## Sn3CuHf5 (0001) surface [P6_3/mcm]
r2SCAN results
workfunction: 3.56 eV

## FeMn3 (010) surface [Pmmm]
r2SCAN results
specific surface energy: 1.84 J/m²

## CoBa2H6 [Fm-3m]
r2SCAN results
volume per atom: 13.4 Å³/atom

## Mg2AgF5 [Cmmm]
HSE06 results
calculated direct band gap: 4.86 eV
mass density: 4.31 g/cm^3
energy relative to the most stable decomposition products: 40 meV atom⁻¹

## Fe2Co2Al7 [R-3m]
r2SCAN results
mass density: 4.24 g/cm^3
energy relative to the most stable decomposition products: 229 meV atom⁻¹
E_coh per atom: 4.12 eV per atom
total DOS at the Fermi energy: 0.50 per eV per atom

## Al4FeCa (102) surface [Pmma]
r2SCAN results
specific surface energy: 1.23 J/m²

## Cr4GeSe8 [F-43m]
PBEsol+DMFT at 600 K with a fixed double counting, paramagnetic results
DMFT bandgap Eg in the PM phase: 0.0 eV
highest DMFT-calculated instantaneous local moment along the quantization axis: 3.42 μB
long-time μ_loc (DMFT): 3.19 μB

## Zr3NbC4 [Pm-3m]
r2SCAN results
enthalpy of formation: -0.91 eV per atom

## TiCa2O4 (001) surface [I4/mmm]
r2SCAN results
specific surface energy: 1.02 J/m²

## LaO(NO3) [Pmmn]
r2SCAN results
mass density: 4.66 g/cm^3
energy relative to the most stable decomposition products: 40 meV atom⁻¹
E_coh per atom: 5.12 eV per atom

## Pd2CeGe2 [I4/mmm]
r2SCAN results
magnetic moment: 0.00 μB per atom

## Nb2CuLaO7 [P4/mmm]
r2SCAN results
mass density: 4.72 g/cm^3
energy relative to the most stable decomposition products: 59 meV atom⁻¹
E_coh per atom: 6.49 eV per atom